Calculated properties

formula & space group & experimental value & theory & E_g^HSE06 [eV] \\
\hline
Fe2O3 & #12 & Fe2O3 (γ): band gap 2.25 eV & HSE & 3.15 \\
CrCl & #129 & - & HSE & 1.07 \\
Ba2NiOsO6 & #225 & - & HSE & 0.83 \\
Cs2InCrCl6 & Fm-3m & - & HSE & 1.97 \\
NiMn2O4 & Fd-3m & - & HSE & 0.00 \\
EuMgF4 & Cmc21 & - & HSE & 3.01 \\
Sr2Co2O5 & Amm2 & - & HSE & 2.61 \\
Cr3O5 & #15 & - & HSE & 0.07 \\
Ag3ZrF10 & P-3m1 & - & HSE & 1.92 \\
Na3Co2O6 & #43 & - & HSE & 1.80 \\
NiCoFeO4 & #91 & - & HSE & 1.60 \\
LiCoPdF6 & #163 & - & HSE & 4.04 \\
Li4IrO4 & #47 & - & HSE & 1.41 \\
MnCrTe2I & #62 & - & HSE & 0.51 \\
Na2BaRuO5 & #140 & - & HSE & 0.44 \\
Na3Fe5O8 & #81 & - & HSE & 2.09 \\